DFT results

crystal, symmetry, case, theory, result
orthorhombic GeMgPdPt, Pmmm, -, SCAN, average DOS within approximately ±0.2 eV of the Fermi level 0.423 states/eV per atom; mean Fermi speed 6.508 10⁵ m/s
tetragonal As2CaRhRu, I-4m2, -, HSE06, average DOS within approximately ±0.2 eV of the Fermi level 0.257 states/eV per atom; GH 63.11 GPa; E_Hill 158.7 GPa; stiffness matrix element C11 230.8 GPa; stiffness matrix element C12 96.41 GPa; stiffness matrix element C13 67.13 GPa
rhombohedral CHfNTa, R3m, -, PBEsol+SOC, average DOS within approximately ±0.2 eV of the Fermi level 0.297 states/eV per atom; mean Fermi speed 7.508 10⁵ m/s
MoP2, C2/m, at 12 GPa, r2SCAN, average DOS within approximately ±0.2 eV of the Fermi level 0.181 states/eV per atom
tetragonal S2Ta3, I4/mmm, -, HSE06, average DOS within approximately ±0.2 eV of the Fermi level 0.377 states/eV per atom
trigonal C4SiTa2W, P3m1, "ε_biax = +1.6% in the (0001) plane, all other strains zero", r2SCAN, average DOS within approximately ±0.2 eV of the Fermi level 0.483 states/eV per atom; strain energy per atom 9.673 meV atom⁻¹; mean in-plane stress σ∥ (positive = tensile) 7.160 GPa
rhombohedral CSi7Sn2, R3m, "biaxial ε∥ = -0.75%, (0001) plane", LDA, average DOS within approximately ±0.2 eV of the Fermi level 0.118 states/eV per atom; strain energy per atom 1.334 meV atom⁻¹; mean in-plane stress σ∥ (positive = tensile) -1.397 GPa
cubic CSc6Y2, Fm-3m, lattice fixed to that of Y2Sc6O, r2SCAN, average DOS within approximately ±0.2 eV of the Fermi level 1.614 states/eV per atom
rhombohedral ordered Sn0.4Si0.4Ge0.2, R3m, -, optB88-vdW, average DOS within approximately ±0.2 eV of the Fermi level 0.034 states/eV per atom
Sc2GeN, P63/mmc, -, LDA, average DOS within approximately ±0.2 eV of the Fermi level 0.289 states/eV per atom
rhombohedral InPbTe, R-3m, -, vdW-DF2, average DOS within approximately ±0.2 eV of the Fermi level 0.326 states/eV per atom
rhombohedral Sc2SiTe, R-3m, -, v2-sregTM, average DOS within approximately ±0.2 eV of the Fermi level 0.184 states/eV per atom; mean Fermi speed 5.519 10⁵ m/s
rhombohedral AuCaGaSr, R3m, lattice fixed to that of SrCaRhGa, r2SCAN+rVV10, average DOS within approximately ±0.2 eV of the Fermi level 0.808 states/eV per atom; mean Fermi speed 3.847 10⁵ m/s
TaNiCu2, P4mm, -, r2SCAN+rVV10, average DOS within approximately ±0.2 eV of the Fermi level 0.502 states/eV per atom; mean Fermi speed 4.626 10⁵ m/s
Pb2Ge3, R3m, -, LDA, average DOS within approximately ±0.2 eV of the Fermi level 0.173 states/eV per atom
Ca6PtAg, Amm2, -, HSE06, average DOS within approximately ±0.2 eV of the Fermi level 0.603 states/eV per atom; GH 9.95 GPa; E_Hill 26.24 GPa; ν (Hill average) 0.319; vL (polycrystal) 3.324 km s⁻¹; shear sound speed (polycrystalline) 1.716 km s⁻¹